Calculated properties

We ran DFT (r2SCAN) on In on Ga's site next to a vacancy of Ga in wurtzite GaN (P63mc) (net spin 2 μB at charge +1 and 3 μB at charge 0) (remark: the same atoms are lower as another defect; may be a broken-symmetry spin state; the spin is unsure) and found that its mass-weighted displacement ΔQ between charge states +1 and 0 is 1.25 amu^½ Å and its largest atom displacement on changing charge state, +1/0 is 0.09 Å.
When Tc on C's site in C (Fd-3m) (net spin 2 μB at charge +1 and 1 μB at charge 0) is calculated with DD-r²SCAN, the mass-weighted displacement ΔQ between charge states +1 and 0 is 0.19 amu^½ Å and the largest atom displacement on changing charge state, +1/0 is 0.01 Å.
When interstitial silicon in diamond cubic Si (μ_tot(q = +1) = 1 μB, μ_tot(q = 0) = 0 μB, q = +1 in a metastable atomic configuration) is calculated with DFT (r2SCAN) (remark: one charge is never the lowest (negative U)), the mass-weighted displacement ΔQ between charge states +1 and 0 is 8.68 amu^½ Å and the largest atom displacement on changing charge state, +1/0 is 1.29 Å.
When the complex formed by hafnium at the indium position and interstitial oxygen in InGaZnO4 (P2/m, #10) (cation-ordered model, 6-fold O-coordinated In site, mean neighbour distance 2.19 Å, spin moment 1 μB at charge 0 and 0 μB at charge -1) is calculated with DD-r²SCAN (remark: one charge is never the lowest (negative U)), the mass-weighted displacement ΔQ between charge states 0 and -1 is 3.52 amu^½ Å and the largest atom displacement on changing charge state, 0/-1 is 0.23 Å.
We ran DFT (r2SCAN) on the complex formed by lanthanum at the zirconium position and an oxygen monovacancy in ordered Hf0.5Zr0.5O2 (Pc, #7) (O site, CN = 1 Hf + 2 Zr, ⟨d⟩ = 2.11 Å, M = 1 μB (q = +2) and 0 μB (q = +1)) (remark: one charge would lose its carrier to a band) and found that its mass-weighted displacement ΔQ between charge states +2 and +1 is 2.65 amu^½ Å and its largest atom displacement on changing charge state, +2/+1 is 0.23 Å.
We ran hybrid DFT (HSE06) on the complex formed by vanadium at the silicon position and hydrogen at an interstitial site in 4H-SiC (quasi-cubic Si site, spin moment 1 μB in charge state -1 and 2 μB in charge state -2) and found that its mass-weighted displacement ΔQ between charge states -1 and -2 is 0.59 amu^½ Å and its largest atom displacement on changing charge state, -1/-2 is 0.07 Å.
We ran DFT (r2SCAN) on the complex formed by phosphorus at the silicon position and a nitrogen monovacancy in beta-Si3N4 (3-fold Si-coordinated N site, mean distance 1.74 Å, total magnetic moment 0 μB for q = 0 and 1 μB for q = -1) (remark: one charge is never the lowest (negative U)) and found that its mass-weighted displacement ΔQ between charge states 0 and -1 is 1.72 amu^½ Å and its largest atom displacement on changing charge state, 0/-1 is 0.15 Å.
When rhodium at the gallium position in beta-Ga2O3 (6-fold O-coordinated Ga site, mean distance 2.00 Å, total magnetic moment 1 μB for q = +1 and 0 μB for q = 0) is calculated with DD-r²SCAN, the mass-weighted displacement ΔQ between charge states +1 and 0 is 1.22 amu^½ Å and the largest atom displacement on changing charge state, +1/0 is 0.08 Å.
We ran HISS on tungsten at an interstitial site in alpha-Al2O3 (spin state with total moment 1 μB for defect charge +5 and 0 μB for defect charge +4) (remark: one charge is never the lowest (negative U); the same atoms are lower as another defect; it has rearranged away from the named sites; an unsure charge correction) and found that its mass-weighted displacement ΔQ between charge states +5 and +4 is 4.83 amu^½ Å and its largest atom displacement on changing charge state, +5/+4 is 0.86 Å.